DFT results

r²SCAN run on PdAuIn4 (space group P4/mmm) finished: DOS(E_F) (with SOC) = 0.31 per eV per atom
r²SCAN run on BaScF6 (space group R-3m) finished: mean combined spin moment of each F atom and the polarization it induces = 0.17 μ_B
r²SCAN run on BaZnSi (space group P-6m2) finished: V_zz at the Ba nucleus = -9.72 ×10²¹ V/m², quadrupole asymmetry parameter for barium = 0.00, modulus of the barium nuclear quadrupole coupling e²Qq/h = 55.5 MHz, highest ν_NQR(Ba) = 27.7 MHz, V_zz at the Zn nucleus = 11.9 ×10²¹ V/m², quadrupole asymmetry parameter for zinc = 0.00
r2SCAN+rVV10 run on Na2SnSiS4 (space group Pmn21) finished: mean atomic volume = 24.0 Å³/atom
r²SCAN run on La4Rh6O19 (space group I23) finished: occupation n_2p per O atom = 4.8, E_F-referenced center of mass of the occupied O 2p partial DOS = -3.38 eV
r²SCAN run on Mo5B2P (space group I4/mcm) finished: real part of the dielectric function at 633 nm = -15, imaginary relative permittivity (2nk) at 633 nm = 17
r²SCAN run on Am2Hf2O7 (space group Fd-3m) finished: occupation n_2p per O atom = 4.9, DOS-weighted average of E − E_VBM over occupied O 2p states = -4.13 eV
r²SCAN run on SrLaAu2 (space group Fm-3m) finished: calculated band gap E_g = 0.00 eV